Computed values

Experiment gives PbS (Fm-3m) a band gap of 0.41 eV (direct). r2SCAN0 gives galena (PbS) a computed band gap of 1.64 eV.
N12-SX predicts that Na3HF2 (Immm) (+1.6% strain along [001], no Poisson relaxation) has a computed band gap of 5.86 eV.
DFT-HSE06 predicts that V3Te4 (P63/m) has a computed band gap of 0.00 eV.
DD-PBE0 predicts that Cs3Au3P2 (R-3m) (+2.25% uniaxial strain along [11-20]) has a computed band gap of 1.95 eV.